Compound, Case, Theory, Remark, "Shortest interfacial F-W bond, adsorbate F to substrate W [angstrom]"
TaF5 adsorbed on the bare (110) facet of W, "non-dissociative adsorption, θ = 0.88 nm⁻²", vdW-DF2, "at best metastable, as a reacted form is lower in r2SCAN+rVV10", 2.30